Within GFN1-xTB (tight binding), zinc-blende InP (F-43m) (-1.5% biaxial strain in the (110) plane) is found to have a strain-induced change in total energy of 4.183 meV per atom and a mean in-plane stress (negative in compression) of -1.691 GPa.
Within PBEsol+D3, orthorhombic KNa₂ZnH₅ (Immm) (-0.5% biaxial strain in the (001) plane) is found to have a strain-induced change in total energy of 0.340 meV per atom and a mean in-plane stress (negative in compression) of -0.375 GPa.
Within GFN1-xTB (tight binding), tetragonal InAl₂P₃ (I4̄m2) (-1% biaxial strain in the (001) plane) is found to have a strain-induced change in total energy of 1.292 meV per atom and a mean in-plane stress (negative in compression) of -0.931 GPa.
bromellite (beryllium oxide) (-1.5% uniaxial strain along [0001]) was studied in r2SCAN, where its strain-induced change in total energy equals 2.434 meV per atom and its uniaxial stress σ (positive in tension) equals -7.135 GPa.